Calculations on orthorhombic NiEuO3 perovskite with r2SCAN+U yield a plasma frequency of 2.16 eV, a rms Fermi velocity of 3.34 ×10⁵ m/s, a resistivity times mean free path of 38.1 ×10⁻¹⁶ Ω m², a lowest plasma frequency of 1.92 eV, a highest plasma frequency of 2.39 eV and a resistivity times mean free path along best axis of 32.6 ×10⁻¹⁶ Ω m².
With r2SCAN+rVV10, we obtain for La6Si2AsI3 in C2/m, No. 12 a plasma frequency of 3.00 eV, a rms Fermi velocity of 4.85 ×10⁵ m/s, a resistivity times mean free path of 28.0 ×10⁻¹⁶ Ω m², a lowest plasma frequency of 1.75 eV, a highest plasma frequency of 3.48 eV and a resistivity times mean free path along best axis of 21.1 ×10⁻¹⁶ Ω m².
Calculations on Ca2Ni4GeSb3 in P-4m2 with r²SCAN yield a plasma frequency of 4.52 eV, a rms Fermi velocity of 5.29 ×10⁵ m/s, a resistivity times mean free path of 13.2 ×10⁻¹⁶ Ω m², a lowest plasma frequency of 3.66 eV, a highest plasma frequency of 4.89 eV and a resistivity times mean free path along best axis of 11.4 ×10⁻¹⁶ Ω m².
With r²SCAN, we obtain for Rb2PaU3O12 in R-3m a plasma frequency of 0.25 eV, a rms Fermi velocity of 0.29 ×10⁵ m/s, a resistivity times mean free path of 243 ×10⁻¹⁶ Ω m², a lowest plasma frequency of 0.02 eV, a highest plasma frequency of 0.31 eV and a resistivity times mean free path along best axis of 162 ×10⁻¹⁶ Ω m².
With r²SCAN, we obtain for Fe2IrZn intermetallic in P4/mmm, No. 123 a plasma frequency of 5.56 eV, a rms Fermi velocity of 5.86 ×10⁵ m/s, a resistivity times mean free path of 10.9 ×10⁻¹⁶ Ω m², a lowest plasma frequency of 4.78 eV, a highest plasma frequency of 5.91 eV and a resistivity times mean free path along best axis of 9.84 ×10⁻¹⁶ Ω m².
With r²SCAN, we obtain for trinickel diarsenide (Ni3As2) in Ibam, No. 72 a plasma frequency of 4.03 eV, a rms Fermi velocity of 4.19 ×10⁵ m/s, a resistivity times mean free path of 14.2 ×10⁻¹⁶ Ω m², a lowest plasma frequency of 3.79 eV, a highest plasma frequency of 4.45 eV and a resistivity times mean free path along best axis of 12.0 ×10⁻¹⁶ Ω m².
Calculations on Fe5Pd6Au intermetallic in Immm, No. 71 with r²SCAN yield a plasma frequency of 5.38 eV, a rms Fermi velocity of 5.44 ×10⁵ m/s, a resistivity times mean free path of 13.2 ×10⁻¹⁶ Ω m², a lowest plasma frequency of 5.25 eV, a highest plasma frequency of 5.59 eV and a resistivity times mean free path along best axis of 11.1 ×10⁻¹⁶ Ω m².
Calculations on La2Ru intermetallic in C2/m, No. 12 with r2SCAN+rVV10 yield a plasma frequency of 2.53 eV, a rms Fermi velocity of 3.41 ×10⁵ m/s, a resistivity times mean free path of 28.1 ×10⁻¹⁶ Ω m², a lowest plasma frequency of 2.08 eV, a highest plasma frequency of 2.91 eV and a resistivity times mean free path along best axis of 21.8 ×10⁻¹⁶ Ω m².